## nitrogen-on-oxygen substitutional defect in amorphous indium-gallium-zinc oxide (In:Ga:Zn molar ratio of 3:2:1), at the position of a host O atom formerly bound to In (2.08 Å), In (2.13 Å) and In (2.27 Å)
HISS results
remark: a learned potential made the glass; not checked against measurements, and a related check on crystals missed; a single hole may be bound too weakly; one site in one model
transition level below conduction band (+1/0): 0.92 eV
transition level below conduction band (0/-1): 1.21 eV
transition level above valence band (+1/0): 2.40 eV
transition level above valence band (0/-1): 2.11 eV

## Hf0.5Zr0.5O2 with the monoclinic P21/c structure, Ni acceptors on 6.25% of the cation sublattice, O-site vacancies (3.12%) providing charge compensation, cell and ions relaxed to zero stress, single Hf15Zr15Ni2O62 SQS cell
DFT (LDA) results
remark: not checked against measurements; the gap is narrow, which makes responses unsure
mean optical permittivity: 5.35

## 3C-SiC, interstitial tantalum atom (Ta_i), μi = μi(pure element) for every species
r2SCAN with HSE06 band edges results
remark: a lower state may be missing; an unsure finite-size correction; not checked against measurements
formation energy with Fermi level in mid gap: 9.41 eV
most stable charge with Fermi level in mid gap: 3 e

## interstitial-type O defect near the boundary of non-crystalline HfO2 on non-crystalline InGaZn4O7, 0.5 Å into the amorphous InGaZn4O7 from interface 1, bonded to 1 Ga + 1 Hf + 1 O at charge 0, bonded to 1 Ga + 1 Hf + 2 Zn at charge -2
DFT (r2SCAN) results
remark: one site in one model; the glass itself may hold the carrier; the same calculation in HSE06 missed its lab check
transition level above valence band of amorphous InGaZn4O7 (0/-2): 0.98 eV

## bare cobalt(0001), reaction Hf(NMe2)4 → Hf(NMe2)3* + NMe2* (Hf(NMe2)4 = tetrakis(dimethylamido)hafnium) at a full inhibitor layer of aniline (bound by aniline → C6H6N* + ½ H2; 2.0 per nm²), less one molecule per cell,, 1.47 nm² of surface per supercell
r2SCAN+rVV10 results
remark: not checked against measurements
reaction energy (from the separated reactants to the adsorbed products): -1.99 eV

## bare silicon (001) wafer surface, 2×1 reconstructed, reaction GeH3Cl(g) → GeH3* + Cl* (dissociative adsorption; the two halves go to facing atoms of two dimer rows) at whichever two nearby dimer atoms give the lowest path (bare Si and bare Si), slab model with a 2.36 nm² lateral cell
r2SCAN+rVV10 results
remark: not checked against measurements
adsorption energy before reaction (negative if bound): -0.64 eV
reaction energy (from the separated reactants to the product, at the best site found): -2.73 eV

## As substituting for Si at the (103)[010] symmetric tilt grain boundary in C11b WSi2, one solute atom per 1.00 nm²
DFT (r2SCAN) results
remark: not checked against measurements
segregation energy from a substitutional site in bulk WSi2 (negative if bound) (most stable site): -0.31 eV

## bare wurtzite ZnO(10-10), ordered monolayer of the phosphonic acid C4H11O3P (R-PO(OH)2 → RPO3H* + H*, R = butyl, H* on a surface anion), packing density 2.39 molecules/nm², 2 per supercell
BEEF-vdW on rev-vdW-DF2 geometries results
remark: not checked against measurements; protons moved, so the layer isn't quite the equation's product
reaction energy per molecule (from the uncoated surface and the gas, negative if favourable): -3.16 eV